{"formula": "triclinic KGa2I2Br5", "sg": "P1", "xc": "HISS", "band gap calculated with HISS [eV]": 4.59, "calculated excess of the smallest direct bandgap over the fundamental bandgap at the HISS level [eV]": 0.04}
{"formula": "hexagonal RbNbO2", "sg": "P63/mmc", "xc": "r2SCAN+rVV10", "density [g/cm^3]": 6.49, "energy relative to competing phases [meV/atom]": 88, "E_coh [eV atom⁻¹]": 5.57}